DFT results

HSE06 (partly with r2SCAN force constants) + T-matrix and Boltzmann transport run on monoclinic ZrO2 in P21/c, no. 14, Sn substituting for Zr, with 1 × 10²⁰ cm⁻³ of charge-neutral defects (remark: the same calculation in r2SCAN missed its lab check; the host's anharmonic force constants fit less well than usual) finished: average mass-only phonon-defect scattering rate at 8 THz = 7.3 ns⁻¹
r2SCAN + T-matrix and Boltzmann transport run on beta-Ga2O3 in C2/m, Br on O's site, threefold (two octahedral Ga neighbors) O site, charge +1, no free-carrier scattering, 1e20 defects/cm³ (remark: this method missed its lab check on dopants that give free carriers) finished: average mass-only phonon-defect scattering rate at 1.5 THz = 0.40 ns⁻¹, average mass-only phonon-defect scattering rate at 2 THz = 1.7 ns⁻¹, average mass-only phonon-defect scattering rate at 3 THz = 22 ns⁻¹, average mass-only phonon-defect scattering rate at 4 THz = 27 ns⁻¹, average mass-only phonon-defect scattering rate at 6 THz = 26 ns⁻¹
PBEsol (partly with r2SCAN force constants) + T-matrix and Boltzmann transport run on cubic diamond (C), substitutional Zn, neutral defect with 2 unpaired electrons, concentration 1 × 10²⁰ cm⁻³ (remark: the same calculation in r2SCAN missed its lab check; leaves out scattering by the defect's spin or reorientation; rough, as its spin state depends on the k-points) finished: average mass-only phonon-defect scattering rate at 4 THz = 1.2 ns⁻¹, average mass-only phonon-defect scattering rate at 6 THz = 10 ns⁻¹, average mass-only phonon-defect scattering rate at 8 THz = 83 ns⁻¹, average mass-only phonon-defect scattering rate at 12 THz = 250 ns⁻¹, average mass-only phonon-defect scattering rate at 16 THz = 75 ns⁻¹, average mass-only phonon-defect scattering rate at 24 THz = 78 ns⁻¹
r2SCAN + T-matrix and Boltzmann transport run on Si, substitutional Mo, q = -1, 1 unpaired spin, defect density 1e20 cm⁻³, without phonon-carrier scattering (remark: this method missed its lab check on dopants that give free carriers; leaves out scattering by the defect's spin or reorientation; sensitive to a small gap between the defect's levels) finished: average mass-only phonon-defect scattering rate at 1 THz = 0.17 ns⁻¹, average mass-only phonon-defect scattering rate at 1.5 THz = 1.1 ns⁻¹, average mass-only phonon-defect scattering rate at 2 THz = 5.4 ns⁻¹, average mass-only phonon-defect scattering rate at 3 THz = 150 ns⁻¹, average mass-only phonon-defect scattering rate at 4 THz = 94 ns⁻¹, average mass-only phonon-defect scattering rate at 6 THz = 52 ns⁻¹